First-principles data

When intermetallic LaRhZn (Pnma, orthorhombic) (after r2SCAN structural relaxation, unit cell with b < a < c) is calculated with LAK + Boltzmann transport with a constant relaxation time (remark: the same calculation in r2SCAN missed its lab check on Hall coefficients for a constant mean free path; a component's sign depends on the scattering that is assumed; so anisotropic that a polycrystal's value can lie far from the mean), the low-field Hall coefficient R_0 for H ∥ a at T = 295 K is -7.50 ×10⁻¹⁰ m³/C, the low-field Hall coefficient R_0 for H ∥ b at T = 295 K is -3.86 ×10⁻¹⁰ m³/C, the weak-field ordinary Hall constant at 295 K for a c-axis field (positive if hole-like) is -0.448 ×10⁻¹⁰ m³/C and the directional mean of the ordinary Hall coefficient for ω_cτ ≪ 1 at 295 K (R_H < 0 for electrons) is -3.94 ×10⁻¹⁰ m³/C.
We ran LAK + Boltzmann transport with a constant relaxation time on AuTe2Cl (Cmcm) (r2SCAN structure, axes a < c < b) (remark: the same calculation in r2SCAN missed its lab check on Hall coefficients for a constant mean free path; without dispersion, so weakly bound layers or chains may lie too far apart; its Fermi surface is small, so slight doping could change this greatly; a component's sign depends on the scattering that is assumed; so anisotropic that a polycrystal's value can lie far from the mean; numerically unsure, as it hardly conducts in one direction) and found that its low-field Hall coefficient R_0 for H ∥ a at T = 295 K is -332 ×10⁻¹⁰ m³/C, its low-field Hall coefficient R_0 for H ∥ b at T = 295 K is 361 ×10⁻¹⁰ m³/C, its weak-field ordinary Hall constant at 295 K for a c-axis field (positive if hole-like) is 219 ×10⁻¹⁰ m³/C and its directional mean of the ordinary Hall coefficient for ω_cτ ≪ 1 at 295 K (R_H < 0 for electrons) is 82.6 ×10⁻¹⁰ m³/C.
When SrCa2In2Ge (Cmcm) (r2SCAN structure, axes a < b < c) is calculated with r2SCAN+SOC + Boltzmann transport with a constant mean free path (remark: the same calculation in r2SCAN missed its lab check; so anisotropic that a polycrystal's value can lie far from the mean), the low-field Hall coefficient R_0 for H ∥ a at T = 295 K is 55.0 ×10⁻¹⁰ m³/C, the low-field Hall coefficient R_0 for H ∥ b at T = 295 K is -3.42 ×10⁻¹⁰ m³/C, the weak-field ordinary Hall constant at 295 K for a c-axis field (positive if hole-like) is -6.97 ×10⁻¹⁰ m³/C and the directional mean of the ordinary Hall coefficient for ω_cτ ≪ 1 at 295 K (R_H < 0 for electrons) is 14.9 ×10⁻¹⁰ m³/C.
When CsCl-type AgLi (Pm-3m, cubic) (r²SCAN geometry) is calculated with HSE06 + Boltzmann transport with a constant relaxation time (remark: the same calculation in r2SCAN missed its lab check on Hall coefficients for a constant mean free path), the initial slope dρ_H/dB of the ordinary Hall resistivity at 295 K (negative if electron-like) is -0.672 ×10⁻¹⁰ m³/C.
We ran LAK + Boltzmann transport with a constant mean free path on the lutetium platinum silicide LuPt2Si2 (I4/mmm, tetragonal) (r²SCAN geometry) (remark: the same calculation in r2SCAN missed its lab check; a component's sign depends on the scattering that is assumed) and found that its low-field Hall coefficient R_0 for H ∥ a at T = 295 K is 1.99 ×10⁻¹⁰ m³/C, its weak-field ordinary Hall constant at 295 K for a c-axis field (positive if hole-like) is 0.313 ×10⁻¹⁰ m³/C and its directional mean of the ordinary Hall coefficient for ω_cτ ≪ 1 at 295 K (R_H < 0 for electrons) is 1.43 ×10⁻¹⁰ m³/C.
When ZrRhSn (P-62m) (r2SCAN structure) is calculated with PBEsol + Boltzmann transport with a constant relaxation time (remark: the same calculation in r2SCAN missed its lab check on Hall coefficients for a constant mean free path; so anisotropic that a polycrystal's value can lie far from the mean), the low-field Hall coefficient R_0 for H ∥ a at T = 295 K is 10.7 ×10⁻¹⁰ m³/C, the weak-field ordinary Hall constant at 295 K for a c-axis field (positive if hole-like) is 17.4 ×10⁻¹⁰ m³/C and the directional mean of the ordinary Hall coefficient for ω_cτ ≪ 1 at 295 K (R_H < 0 for electrons) is 12.9 ×10⁻¹⁰ m³/C.
We ran HSE06 + Boltzmann transport with a constant mean free path on intermetallic SrIn2 (P63/mmc, hexagonal) (r²SCAN geometry) (remark: the same calculation in r2SCAN missed its lab check; the mean Hall coefficient's sign depends on the scattering that is assumed; may not be converged; so anisotropic that a polycrystal's value can lie far from the mean) and found that its low-field Hall coefficient R_0 for H ∥ a at T = 295 K is -15.9 ×10⁻¹⁰ m³/C, its weak-field ordinary Hall constant at 295 K for a c-axis field (positive if hole-like) is -43.0 ×10⁻¹⁰ m³/C and its directional mean of the ordinary Hall coefficient for ω_cτ ≪ 1 at 295 K (R_H < 0 for electrons) is -24.9 ×10⁻¹⁰ m³/C.
We ran r2SCAN + Boltzmann transport with electron-phonon scattering on Ti2AlN (P63/mmc) (remark: this method missed its lab check on Hall coefficients for a constant mean free path) and found that its low-field Hall coefficient R_0 for H ∥ a at T = 295 K is -2.15 ×10⁻¹⁰ m³/C, its weak-field ordinary Hall constant at 295 K for a c-axis field (positive if hole-like) is -1.68 ×10⁻¹⁰ m³/C, its directional mean of the ordinary Hall coefficient for ω_cτ ≪ 1 at 295 K (R_H < 0 for electrons) is -2.00 ×10⁻¹⁰ m³/C and its 295 K Hall mobility calculated from directional means (phonon scattering only) is 11 cm²/Vs.
We ran PBEsol + Boltzmann transport with a constant relaxation time on intermetallic LaPtIn (P-62m, hexagonal) (r²SCAN geometry) (remark: the same calculation in r2SCAN missed its lab check on Hall coefficients for a constant mean free path) and found that its low-field Hall coefficient R_0 for H ∥ a at T = 295 K is 1.60 ×10⁻¹⁰ m³/C, its weak-field ordinary Hall constant at 295 K for a c-axis field (positive if hole-like) is 10.0 ×10⁻¹⁰ m³/C and its directional mean of the ordinary Hall coefficient for ω_cτ ≪ 1 at 295 K (R_H < 0 for electrons) is 4.41 ×10⁻¹⁰ m³/C.
When CsAgCl3 (I4/mmm) (r2SCAN structure) is calculated with LAK + Boltzmann transport with a constant relaxation time (remark: the same calculation in r2SCAN missed its lab check on Hall coefficients for a constant mean free path; without dispersion, so weakly bound layers or chains may lie too far apart; the mean Hall coefficient's sign depends on the scattering that is assumed; so anisotropic that a polycrystal's value can lie far from the mean), the low-field Hall coefficient R_0 for H ∥ a at T = 295 K is 27.1 ×10⁻¹⁰ m³/C, the weak-field ordinary Hall constant at 295 K for a c-axis field (positive if hole-like) is -31.6 ×10⁻¹⁰ m³/C and the directional mean of the ordinary Hall coefficient for ω_cτ ≪ 1 at 295 K (R_H < 0 for electrons) is 7.52 ×10⁻¹⁰ m³/C.
We ran PBEsol + Boltzmann transport with electron-phonon scattering on PdAl2 (Fm-3m) (remark: the same calculation in r2SCAN missed its lab check on Hall coefficients for a constant mean free path) and found that its initial slope dρ_H/dB of the ordinary Hall resistivity at 295 K (negative if electron-like) is 0.770 ×10⁻¹⁰ m³/C and its phonon-limited Hall mobility μ_H at 295 K is 13 cm²/Vs.
When TaPd2 (Immm) (r2SCAN structure, axes a < b < c) is calculated with r2SCAN+SOC + Boltzmann transport with a constant mean free path (remark: the same calculation in r2SCAN missed its lab check; the mean Hall coefficient's sign depends on the scattering that is assumed; so anisotropic that a polycrystal's value can lie far from the mean), the low-field Hall coefficient R_0 for H ∥ a at T = 295 K is -0.227 ×10⁻¹⁰ m³/C, the low-field Hall coefficient R_0 for H ∥ b at T = 295 K is -1.64 ×10⁻¹⁰ m³/C, the weak-field ordinary Hall constant at 295 K for a c-axis field (positive if hole-like) is 0.322 ×10⁻¹⁰ m³/C and the directional mean of the ordinary Hall coefficient for ω_cτ ≪ 1 at 295 K (R_H < 0 for electrons) is -0.516 ×10⁻¹⁰ m³/C.
We ran r2SCAN + Boltzmann transport with a constant relaxation time on B2 NiAl (Pm-3m) (r2SCAN structure) (remark: this method missed its lab check on Hall coefficients for a constant mean free path) and found that its initial slope dρ_H/dB of the ordinary Hall resistivity at 295 K (negative if electron-like) is 0.414 ×10⁻¹⁰ m³/C.
We ran PBEsol + Boltzmann transport with a constant relaxation time on Nb5Ge3 (I4/mcm) (r2SCAN structure) (remark: the same calculation in r2SCAN missed its lab check on Hall coefficients for a constant mean free path) and found that its low-field Hall coefficient R_0 for H ∥ a at T = 295 K is -11.1 ×10⁻¹⁰ m³/C, its weak-field ordinary Hall constant at 295 K for a c-axis field (positive if hole-like) is -5.99 ×10⁻¹⁰ m³/C and its directional mean of the ordinary Hall coefficient for ω_cτ ≪ 1 at 295 K (R_H < 0 for electrons) is -9.37 ×10⁻¹⁰ m³/C.
We ran PBEsol + Boltzmann transport with a constant relaxation time on the strontium nickel phosphide SrNi2P4 (Fddd, orthorhombic) (r2SCAN-relaxed structure, a < b < c) (remark: the same calculation in r2SCAN missed its lab check on Hall coefficients for a constant mean free path) and found that its low-field Hall coefficient R_0 for H ∥ a at T = 295 K is 1.22 ×10⁻¹⁰ m³/C, its low-field Hall coefficient R_0 for H ∥ b at T = 295 K is -4.19 ×10⁻¹⁰ m³/C, its weak-field ordinary Hall constant at 295 K for a c-axis field (positive if hole-like) is 3.79 ×10⁻¹⁰ m³/C and its directional mean of the ordinary Hall coefficient for ω_cτ ≪ 1 at 295 K (R_H < 0 for electrons) is 0.271 ×10⁻¹⁰ m³/C.
We ran HSE06 + Boltzmann transport with a constant mean free path on CsCl-type OsTi (r²SCAN geometry) (remark: the same calculation in r2SCAN missed its lab check) and found that its initial slope dρ_H/dB of the ordinary Hall resistivity at 295 K (negative if electron-like) is 6.61 ×10⁻¹⁰ m³/C.